tetragonal LiZn₂AlO₄ (I-42m, tetragonal), Si atom occupying an Al lattice site (SiAl), 1 out of 5 by hybrid DFT (HSE06) → theoretical width of the largest electronic gap close to E_F 4.091 eV, theoretical HOMO-LUMO energy gap ΔE_HL 0.000 eV
BaRh4Si4 (I4/m), As substituting for Si, 1 in 12 by DFT (r2SCAN) → N(E) within ~0.4 eV of E_F 0.308 states/eV per atom
monoclinic Fe₂P₂O₇ (C2/m, monoclinic), (010) face, 8.0 Å thick film by DFT (r2SCAN) (remark: doubtful: the cells may differ in a second way, such as a distortion that only some of them made, so their differences needn't come from the stated change) → E_vac − E_CBM 3.4 eV
MoNiAu2 (P4mm), (110) surface, 7.8 Å film by vdW-DF3-opt1 → N(E) within ~0.2 eV of E_F 0.728 states/eV per atom